Task: estimate the LAK result for RhZn (Pm-3m) (r2SCAN structure).
Answer: ballistic conductance per area (across the (001) plane) 1.05 ×10¹⁵ S/m², ballistic conductance per area (across the (110) plane) 1.01 ×10¹⁵ S/m² and ballistic conductance per area (across the (111) plane) 1.01 ×10¹⁵ S/m²